BaCaRu2O6 in Pmn21, orthorhombic was studied in DFT (r2SCAN), where its maximum distance from Ba to its first-shell neighbors equals 3.016 Å.
BaSrZr2O6 in Amm2, orthorhombic was studied in DFT (PBEsol), where its maximum distance from Ba to its first-shell neighbors equals 3.019 Å.
Within hybrid DFT (HSE06), BaCaNH in P63mc (+1.2% uniaxial strain along [0001]) (remark: doubtful: two programs disagree under PBEsol) is found to have a maximum distance from Ba to its first-shell neighbors of 2.720 Å.
barium metaniobate in Pmma, orthorhombic (biaxially strained by +1.2% in the (001) plane) was studied in DFT (r2SCAN), where its maximum distance from Ba to its first-shell neighbors equals 2.882 Å and its out-of-plane strain ε⊥ for the (001) orientation equals -0.834 %.
Within hybrid DFT (HSE06), BaSr3SeTe3 in Amm2 (-1% biaxial strain in the (010) plane) is found to have a maximum distance from Ba to its first-shell neighbors of 3.433 Å and an out-of-plane strain ε⊥ for the (010) orientation of 0.305 %.
BaRu2Ge2 in Fddd, orthorhombic (pressurized to 3 GPa) was studied in DFT (r2SCAN), where its maximum distance from Ba to its first-shell neighbors equals 3.682 Å and its change in cell volume equals -2.800 %.
Ba4NiAgO8 in Cmmm, orthorhombic was studied in DFT (r2SCAN), where its maximum distance from Ba to its first-shell neighbors equals 2.885 Å.
Within DFT (r2SCAN), Ba2Lu2O5 in Ima2, orthorhombic (biaxially strained by +0.75% in the (100) plane) is found to have a maximum distance from Ba to its first-shell neighbors of 2.958 Å and an out-of-plane strain ε⊥ for the (100) orientation of -0.625 %.